DFT results

zinc-blende manganese(II) telluride was studied in HSE06, where its calculated band gap equals 1.7 eV. Experiment gives MnTe (zincblende, F-43m) a band gap of 3.18 eV (film, 10 K).